{"formula": "Sr2Au4InGa3", "sg": "P-4m2", "case": "neutral Sr vacancy, 30-atom cell, from the pure elements", "xc": "vdW-DF-cx", "remark": "doubtful: it includes the strain energy of another functional's geometry", "formation energy E_f [eV]": 4.1}
{"formula": "CaY2O4", "sg": "Cmcm", "case": "Hf substituting for Y, 1 in 8", "xc": "LDA", "remark": "doubtful: it includes the strain energy of another functional's geometry", "substitution energy E_sub [eV]": 0.7}
{"formula": "C4 Mo1 Nb1 Ti6", "sg": "R3m", "xc": "HISS", "N(E) within ~0.4 eV of EF [states/eV per atom]": 0.473}
{"formula": "Rh2 Sn1 Ti1", "sg": "Immm", "xc": "optB88-vdW", "volume per atom [Å³ per atom]": 16}